Simulation summary

When a complex of a substitutional Zr impurity at the Al site and a substitutional Ca impurity at the Al site (Zr(Al)–Ca(Al)) in wurtzite aluminum nitride (P6₃mc) (charge -1, spin 1/2, about Cs symmetry, nucleus: Al with 4 N at 1.87 to 1.92 Å, 3.0 Å from the atom with the most spin) is calculated with hybrid DFT (HSE06) (remark: the isotropic part lacks core polarization), the principal ²⁷Al hyperfine coupling of smallest magnitude is 32.2 MHz, the principal ²⁷Al hyperfine coupling of second-largest magnitude is 32.9 MHz and the aluminum-27 A-tensor principal value with the largest magnitude is 34.4 MHz.
We ran hybrid DFT (HSE06) on an Ir interstitial (Irᵢ) in corundum (alumina) (charge 0, spin 1/2, about C1 symmetry, nucleus: Al with 6 O at 1.85 to 1.97 Å, 4.11 Å from the atom with the most spin) (remark: this charge is never the stable one; the isotropic part lacks core polarization) and found that its principal ²⁷Al hyperfine coupling of smallest magnitude is 16.2 MHz, its principal ²⁷Al hyperfine coupling of second-largest magnitude is 16.4 MHz and its aluminum-27 A-tensor principal value with the largest magnitude is 20.7 MHz.